Computed values

- V<sub>3</sub>Cr<sub>3</sub>Ge<sub>2</sub> (10-10) (space group R32), 9.4 Å slab: HSEsol density of states N(E) averaged over approximately E<sub>F</sub> ± 0.2 eV 0.473 states/eV per atom
- WO2 (space group Fm-3m): HSE06 density of states N(E) averaged over approximately E<sub>F</sub> ± 0.2 eV 1.307 states/eV per atom, mean carrier speed at the Fermi energy 2.413 10⁵ m/s
- TaWMo2C4 (space group P3m1): vdW-DF-cx density of states N(E) averaged over approximately E<sub>F</sub> ± 0.2 eV 0.347 states/eV per atom
- Sc<sub>2</sub>PtSn (110) (space group P4/mmm), 4.6 Å slab: optPBE-vdW density of states N(E) averaged over approximately E<sub>F</sub> ± 0.2 eV 0.909 states/eV per atom